DFT results

Formula & System & Functional & Remark & Result \\
\hline
formation of Zn(C2H4)(C2H5) and H2O from Zn(C2H5)2 and OH via gas-phase abstraction & - & transition-state theory with Eckart tunneling on PW6B95-D3(BJ)//ωB97X-D3(BJ) & in ωB97M-V at 300 °C it's limited by collisions, so only an upper bound; overstated, as the saddle lies below the reactants & log10 of the rate constant in cm³ molecule⁻¹ s⁻¹ (100 °C, high-pressure limit) -9.2; log10 of the rate constant in cm³ molecule⁻¹ s⁻¹ (200 °C, high-pressure limit) -9.2; log10 of the rate constant in cm³ molecule⁻¹ s⁻¹ (300 °C, high-pressure limit) -9.2; log10 of the rate constant in cm³ molecule⁻¹ s⁻¹ (400 °C, high-pressure limit) -9.1 \\
the gas-phase oxidative addition IrCp(CO) + CH4 → IrH(CH3)Cp(CO) & - & transition-state theory with Eckart tunneling on ωB97M-V//ωB97X-D3(BJ) & this method missed its lab check on rates; needs a change of spin, so may be far slower; may be far slower at low pressure; a path in another spin may be far faster; strong spin-orbit coupling is left out & log10 of the rate constant in cm³ molecule⁻¹ s⁻¹ (100 °C, triplet path, high-pressure limit) -32.3; log10 of the rate constant in cm³ molecule⁻¹ s⁻¹ (200 °C, triplet path, high-pressure limit) -28.1; log10 of the rate constant in cm³ molecule⁻¹ s⁻¹ (300 °C, triplet path, high-pressure limit) -25.2; log10 of the rate constant in cm³ molecule⁻¹ s⁻¹ (400 °C, triplet path, high-pressure limit) -23.1 \\
gas-phase reaction MoOF4 + SiF(OH)(OSiH3)2 → MoO(OSiF(OSiH3)2)F3 + HF & second reactant: a molecular model of a silanol beside a fluoride; surface modeled: silica & transition-state theory with Eckart tunneling on PBE0-D3(BJ)//ωB97X-D3(BJ) (ωB97X-V for some structures) & not checked against measurements & log10 of the rate constant in cm³ molecule⁻¹ s⁻¹ (100 °C, high-pressure limit) -18.2; log10 of the rate constant in cm³ molecule⁻¹ s⁻¹ (200 °C, high-pressure limit) -17.8; log10 of the rate constant in cm³ molecule⁻¹ s⁻¹ (300 °C, high-pressure limit) -17.5; log10 of the rate constant in cm³ molecule⁻¹ s⁻¹ (400 °C, high-pressure limit) -17.3 \\
gas-phase reaction MoOF4 + Si(OH)(OSiH3)3 → MoO(OH)F3 + SiF(OSiH3)3 & second reactant: a molecular model of a lone silanol; surface modeled: silica & transition-state theory with Eckart tunneling on r2SCAN-D4//ωB97X-D3(BJ) & not checked against measurements & log10 of the rate constant in cm³ molecule⁻¹ s⁻¹ (100 °C, high-pressure limit) -19.4; log10 of the rate constant in cm³ molecule⁻¹ s⁻¹ (200 °C, high-pressure limit) -18.8; log10 of the rate constant in cm³ molecule⁻¹ s⁻¹ (300 °C, high-pressure limit) -18.5; log10 of the rate constant in cm³ molecule⁻¹ s⁻¹ (400 °C, high-pressure limit) -18.2 \\
bimolecular oxidative-addition reaction between Mo(C6H6)(CO)2(g) and NH3(g) producing MoH(C6H6)(NH2)(CO)2(g) & - & transition-state theory with Eckart tunneling on ωB97M-V//ωB97X-D3(BJ) & this method missed its lab check on rates; may be far slower at low pressure; the pair may be trapped as a complex & log10 of the rate constant in cm³ molecule⁻¹ s⁻¹ (100 °C, high-pressure limit) -19.8; log10 of the rate constant in cm³ molecule⁻¹ s⁻¹ (200 °C, high-pressure limit) -18.4; log10 of the rate constant in cm³ molecule⁻¹ s⁻¹ (300 °C, high-pressure limit) -17.5; log10 of the rate constant in cm³ molecule⁻¹ s⁻¹ (400 °C, high-pressure limit) -16.7 \\
formation of MoF5 and CH3F from MoF6 and CH3 via gas-phase abstraction & - & transition-state theory with Eckart tunneling on r2SCAN-D4//ωB97X-D3(BJ) & not checked against measurements & log10 of the rate constant in cm³ molecule⁻¹ s⁻¹ (100 °C, high-pressure limit) -11.8; log10 of the rate constant in cm³ molecule⁻¹ s⁻¹ (200 °C, high-pressure limit) -11.8; log10 of the rate constant in cm³ molecule⁻¹ s⁻¹ (300 °C, high-pressure limit) -11.7; log10 of the rate constant in cm³ molecule⁻¹ s⁻¹ (400 °C, high-pressure limit) -11.6 \\
gas-phase reaction NH3 + Si(CH3)(OSiH3)3 → CH4 + Si(NH2)(OSiH3)3 & second reactant: a molecular model of a methyl; surface modeled: a low-k organosilicate & transition-state theory with Eckart tunneling on CCSD(T)//ωB97X-D3(BJ) & not checked against measurements & log10 of the rate constant in cm³ molecule⁻¹ s⁻¹ (100 °C, high-pressure limit) -43.3; log10 of the rate constant in cm³ molecule⁻¹ s⁻¹ (200 °C, high-pressure limit) -37.0; log10 of the rate constant in cm³ molecule⁻¹ s⁻¹ (300 °C, high-pressure limit) -32.9; log10 of the rate constant in cm³ molecule⁻¹ s⁻¹ (400 °C, high-pressure limit) -29.9 \\
gas-phase silyl group transfer between CuI and SiH4 producing Cu(SiH3) and HI & - & transition-state theory with Eckart tunneling on ωB97M-V//ωB97X-D3(BJ) & not checked against measurements & log10 of the rate constant in cm³ molecule⁻¹ s⁻¹ (100 °C, high-pressure limit) -25.1; log10 of the rate constant in cm³ molecule⁻¹ s⁻¹ (200 °C, high-pressure limit) -22.2; log10 of the rate constant in cm³ molecule⁻¹ s⁻¹ (300 °C, high-pressure limit) -20.3; log10 of the rate constant in cm³ molecule⁻¹ s⁻¹ (400 °C, high-pressure limit) -18.9 \\
gas-phase ligand exchange between SiF4 and Al(CH3)3 to form SiF3CH3 and Al(CH3)2F & - & transition-state theory with Eckart tunneling on ωB97M-V//ωB97X-D3(BJ) & not checked against measurements & log10 of the rate constant in cm³ molecule⁻¹ s⁻¹ (100 °C, high-pressure limit) -18.4; log10 of the rate constant in cm³ molecule⁻¹ s⁻¹ (200 °C, high-pressure limit) -17.5; log10 of the rate constant in cm³ molecule⁻¹ s⁻¹ (300 °C, high-pressure limit) -16.9; log10 of the rate constant in cm³ molecule⁻¹ s⁻¹ (400 °C, high-pressure limit) -16.4 \\
gas-phase ligand exchange ScCp3 + Al(CH3)3 → Sc(CH3)Cp2 + Al(CH3)2Cp & - & transition-state theory with Eckart tunneling on ωB97M-V//ωB97X-D3(BJ) & not checked against measurements; overstated, as the saddle lies below the reactants & log10 of the rate constant in cm³ molecule⁻¹ s⁻¹ (100 °C, high-pressure limit) -14.8; log10 of the rate constant in cm³ molecule⁻¹ s⁻¹ (200 °C, high-pressure limit) -14.6; log10 of the rate constant in cm³ molecule⁻¹ s⁻¹ (300 °C, high-pressure limit) -14.6; log10 of the rate constant in cm³ molecule⁻¹ s⁻¹ (400 °C, high-pressure limit) -14.5 \\
gas-phase silyl group transfer between IrCl3 and SiH4 producing Ir(SiH3)Cl2 and HCl & - & transition-state theory with Eckart tunneling on PBE0-D3(BJ)//ωB97X-D3(BJ) & not checked against measurements; in ωB97M-V at 300 °C it's limited by collisions, so only an upper bound; overstated, as the saddle lies below the reactants; strong spin-orbit coupling is left out & log10 of the rate constant in cm³ molecule⁻¹ s⁻¹ (100 °C, high-pressure limit) -9.4; log10 of the rate constant in cm³ molecule⁻¹ s⁻¹ (200 °C, high-pressure limit) -9.3; log10 of the rate constant in cm³ molecule⁻¹ s⁻¹ (300 °C, high-pressure limit) -9.3; log10 of the rate constant in cm³ molecule⁻¹ s⁻¹ (400 °C, high-pressure limit) -9.3 \\
the gas-phase silylation SiCl4 + SiH2Cl2 → SiHCl2SiCl3 + HCl & - & transition-state theory with Eckart tunneling on CCSD(T)//ωB97X-D3(BJ) & not checked against measurements & log10 of the rate constant in cm³ molecule⁻¹ s⁻¹ (100 °C, high-pressure limit) -54.7; log10 of the rate constant in cm³ molecule⁻¹ s⁻¹ (200 °C, high-pressure limit) -46.1; log10 of the rate constant in cm³ molecule⁻¹ s⁻¹ (300 °C, high-pressure limit) -40.5; log10 of the rate constant in cm³ molecule⁻¹ s⁻¹ (400 °C, high-pressure limit) -36.5 \\
gas-phase silyl group transfer between TaBr5 and SiH4 producing Ta(SiH3)Br4 and HBr & - & transition-state theory with Eckart tunneling on r2SCAN-D4//ωB97X-D3(BJ) & not checked against measurements & log10 of the rate constant in cm³ molecule⁻¹ s⁻¹ (100 °C, high-pressure limit) -31.3; log10 of the rate constant in cm³ molecule⁻¹ s⁻¹ (200 °C, high-pressure limit) -27.3; log10 of the rate constant in cm³ molecule⁻¹ s⁻¹ (300 °C, high-pressure limit) -24.6; log10 of the rate constant in cm³ molecule⁻¹ s⁻¹ (400 °C, high-pressure limit) -22.7 \\
the gas-phase ligand exchange CrO2Cl2 + BH3 → CrH(O)2Cl + BH2Cl & - & transition-state theory with Eckart tunneling on CCSD(T)//ωB97X-D3(BJ) & not checked against measurements; overstated, as the saddle lies below the reactants; its basis overbinds saddles with such heavy atoms, so the barrier is probably too low & log10 of the rate constant in cm³ molecule⁻¹ s⁻¹ (100 °C, high-pressure limit) -11.9; log10 of the rate constant in cm³ molecule⁻¹ s⁻¹ (200 °C, high-pressure limit) -12.1; log10 of the rate constant in cm³ molecule⁻¹ s⁻¹ (300 °C, high-pressure limit) -12.2; log10 of the rate constant in cm³ molecule⁻¹ s⁻¹ (400 °C, high-pressure limit) -12.3 \\
ligand-exchange reaction Si(CH3)3(N(CH3)2) + AlH3 → SiH(CH3)2(N(CH3)2) + AlH2(CH3) in the gas phase & - & transition-state theory with Eckart tunneling on PW6B95-D3(BJ)//ωB97X-D3(BJ) & not checked against measurements & log10 of the rate constant in cm³ molecule⁻¹ s⁻¹ (100 °C, high-pressure limit) -24.0; log10 of the rate constant in cm³ molecule⁻¹ s⁻¹ (200 °C, high-pressure limit) -22.2; log10 of the rate constant in cm³ molecule⁻¹ s⁻¹ (300 °C, high-pressure limit) -21.0; log10 of the rate constant in cm³ molecule⁻¹ s⁻¹ (400 °C, high-pressure limit) -20.1 \\
the gas-phase abstraction Co(tmeda)Cl2 + CH3 → Co(tmeda)Cl + CH3Cl & tmeda: tetramethylethylenediamine & transition-state theory with Eckart tunneling on r2SCAN-D4//ωB97X-D3(BJ) & not checked against measurements & log10 of the rate constant in cm³ molecule⁻¹ s⁻¹ (100 °C, high-pressure limit) -24.0; log10 of the rate constant in cm³ molecule⁻¹ s⁻¹ (200 °C, high-pressure limit) -21.9; log10 of the rate constant in cm³ molecule⁻¹ s⁻¹ (300 °C, high-pressure limit) -20.6; log10 of the rate constant in cm³ molecule⁻¹ s⁻¹ (400 °C, high-pressure limit) -19.6 \\
gas-phase abstraction Ru(chd)(CO)3 + OH → Ru(cyclo[CH2CHCHCHCHCH])(CO)3 + H2O & chd: 1,3-cyclohexadiene & transition-state theory with Eckart tunneling on PBE0-D3(BJ)//ωB97X-D3(BJ) & not checked against measurements; overstated, as the saddle lies below the reactants & log10 of the rate constant in cm³ molecule⁻¹ s⁻¹ (100 °C, high-pressure limit) -10.3; log10 of the rate constant in cm³ molecule⁻¹ s⁻¹ (200 °C, high-pressure limit) -10.7; log10 of the rate constant in cm³ molecule⁻¹ s⁻¹ (300 °C, high-pressure limit) -11.0; log10 of the rate constant in cm³ molecule⁻¹ s⁻¹ (400 °C, high-pressure limit) -11.2 \\
gas-phase insertion reaction of SiH2 with Ta(CH3)3Cl2 giving Ta(SiH2CH3)(CH3)2Cl2 & - & transition-state theory with Eckart tunneling on PBE0-D3(BJ)//ωB97X-D3(BJ) & the same calculation in ωB97M-V missed its lab check on rates; a lower saddle may exist; may be far slower at low pressure & log10 of the rate constant in cm³ molecule⁻¹ s⁻¹ (100 °C, high-pressure limit) -15.0; log10 of the rate constant in cm³ molecule⁻¹ s⁻¹ (200 °C, high-pressure limit) -14.6; log10 of the rate constant in cm³ molecule⁻¹ s⁻¹ (300 °C, high-pressure limit) -14.3; log10 of the rate constant in cm³ molecule⁻¹ s⁻¹ (400 °C, high-pressure limit) -14.0 \\
the gas-phase ligand exchange Mo(CH2CHCH2)Cp(CO)2 + Al(CH3)3 → Mo(CH2CHCH2)(CH3)(CO)2 + Al(CH3)2Cp & - & transition-state theory with Eckart tunneling on r2SCAN-D4//ωB97X-D3(BJ) & not checked against measurements & log10 of the rate constant in cm³ molecule⁻¹ s⁻¹ (100 °C, high-pressure limit) -36.1; log10 of the rate constant in cm³ molecule⁻¹ s⁻¹ (200 °C, high-pressure limit) -31.7; log10 of the rate constant in cm³ molecule⁻¹ s⁻¹ (300 °C, high-pressure limit) -28.8; log10 of the rate constant in cm³ molecule⁻¹ s⁻¹ (400 °C, high-pressure limit) -26.7 \\
bimolecular oxidative-addition reaction between Mo(CO)5(g) and Si2H6(g) producing Mo(SiH3)2(CO)5(g) & - & transition-state theory with Eckart tunneling on ωB97M-V//ωB97X-D3(BJ) (ωB97X-V for some structures) & this method missed its lab check on rates; overstated, as the saddle lies below the reactants; may be far slower at low pressure & log10 of the rate constant in cm³ molecule⁻¹ s⁻¹ (100 °C, high-pressure limit) -12.4; log10 of the rate constant in cm³ molecule⁻¹ s⁻¹ (200 °C, high-pressure limit) -12.8; log10 of the rate constant in cm³ molecule⁻¹ s⁻¹ (300 °C, high-pressure limit) -13.0; log10 of the rate constant in cm³ molecule⁻¹ s⁻¹ (400 °C, high-pressure limit) -13.1 \\
gas-phase reaction Al(CH3CH(CH3)O)(CH3)2 + HOSiH2OSiH2OH → Al(OSiH2OSiH2OH)(CH3)2 + CH3CH(CH3)OH & path: proton relay through the neighboring OH; second reactant: a molecular model of a pair of neighbouring silanols; surface modeled: silica & transition-state theory with Eckart tunneling on ωB97M-V//ωB97X-D3(BJ) & not checked against measurements; in ωB97M-V at 300 °C it's limited by collisions, so only an upper bound; the direct proton transfer may be lower; overstated, as the saddle lies below the reactants & log10 of the rate constant in cm³ molecule⁻¹ s⁻¹ (100 °C, high-pressure limit) -9.5; log10 of the rate constant in cm³ molecule⁻¹ s⁻¹ (200 °C, high-pressure limit) -9.5; log10 of the rate constant in cm³ molecule⁻¹ s⁻¹ (300 °C, high-pressure limit) -9.6; log10 of the rate constant in cm³ molecule⁻¹ s⁻¹ (400 °C, high-pressure limit) -10.5 \\
gas-phase silylation Rh(C2H4)2(acac) + Si2H6 → Rh(C2H4)2(SiH3) + SiH3OC(CH3)(CHC(CH3)(O)) & acac: acetylacetonate & transition-state theory with Eckart tunneling on ωB97M-V//ωB97X-D3(BJ) & not checked against measurements; a far lower saddle may exist; the pair may be trapped as a complex & log10 of the rate constant in cm³ molecule⁻¹ s⁻¹ (100 °C, high-pressure limit) -22.7; log10 of the rate constant in cm³ molecule⁻¹ s⁻¹ (200 °C, high-pressure limit) -21.0; log10 of the rate constant in cm³ molecule⁻¹ s⁻¹ (300 °C, high-pressure limit) -19.9; log10 of the rate constant in cm³ molecule⁻¹ s⁻¹ (400 °C, high-pressure limit) -19.1 \\
gas-phase reaction MoO2Br2 + Si(OCH3)(OSiH3)3 → MoO2(OSi(OSiH3)3)Br + CH3Br & second reactant: a molecular model of a methoxy group; surface modeled: silica & transition-state theory with Eckart tunneling on PBE0-D3(BJ)//ωB97X-D3(BJ) & not checked against measurements & log10 of the rate constant in cm³ molecule⁻¹ s⁻¹ (100 °C, high-pressure limit) -44.5; log10 of the rate constant in cm³ molecule⁻¹ s⁻¹ (200 °C, high-pressure limit) -38.8; log10 of the rate constant in cm³ molecule⁻¹ s⁻¹ (300 °C, high-pressure limit) -34.9; log10 of the rate constant in cm³ molecule⁻¹ s⁻¹ (400 °C, high-pressure limit) -32.2 \\
gas-phase abstraction Ir(EtCp)(cod) + OH → Ir(cyclo[C(CHCH3)CHCHCHCH])(cod) + H2O & cod: 1,5-cyclooctadiene & transition-state theory with Eckart tunneling on PW6B95-D3(BJ)//ωB97X-D3(BJ) & not checked against measurements; overstated, as the saddle lies below the reactants & log10 of the rate constant in cm³ molecule⁻¹ s⁻¹ (100 °C, high-pressure limit) -10.1; log10 of the rate constant in cm³ molecule⁻¹ s⁻¹ (200 °C, high-pressure limit) -10.7; log10 of the rate constant in cm³ molecule⁻¹ s⁻¹ (300 °C, high-pressure limit) -11.1; log10 of the rate constant in cm³ molecule⁻¹ s⁻¹ (400 °C, high-pressure limit) -11.4 \\